Computed values

[DFT-r2SCAN] Ti₃SnO in No. 63: reflectance (450 nm) = 50 %, reflectance (550 nm) = 51 %, reflectance (633 nm) = 54 %, reflectance (650 nm) = 54 %
[DFT-r2SCAN] RuIn2 in P4/mmm: states at the Fermi level per eV per atom of its element (Ru 4d) = 0.76, states at the Fermi level per eV per atom of its element (In 5s) = 0.015, states at the Fermi level per eV per atom of its element (In 5p) = 0.21
[DFT-r2SCAN] La2Pt4InAl3 in P-4m2: width of hyperbolic range = 0.00 eV, mean interband ε2 from 800 to 2500 nm = 37
[r2SCAN+U] Mg₂NiIrO₆ in No. 14: shear modulus = 77.6 GPa, Young's modulus = 201 GPa, Poisson ratio = 0.29, density = 6.61 g/cm³, hydrostatic bulk modulus = 160 GPa, universal anisotropy index = 0.11